Simulation summary

[r2SCAN+rVV10 with HSE06 band edges] AlInP2(001) [zincblende (100)] on BaMoO4(001): valence offset (film less substrate) = 3.96 eV, conduction offset (film less substrate) = 0.62 eV